{"compound": "ordered Hf₀.₅Ti₀.₅S₂", "space_group": "P3̄m1", "method": "r2SCAN+rVV10", "average volume per atom [Å3/atom]": 20.8}